Mo(110)-(2×1) with 0.5 ML of O in threefold hollow sites, surface Mo atom (bonded to 2 O and 10 Mo, and to S of the adsorbate; 1.1 Å below the adsorbate-free surface's top heavy atom) beside reacted BuSH (split into C4H9S (on Mo) and H (on Mo)), adsorbate coverage of 0.89 per nm²; r²SCAN+rVV10 (remark: other products may be lower); shortest bond length Mo-O: 2.06 Å; longest bond length Mo-O: 2.08 Å; shortest bond length Mo-Mo: 2.71 Å; longest bond length Mo-Mo: 3.18 Å; bond length Mo-S (to the adsorbate): 2.47 Å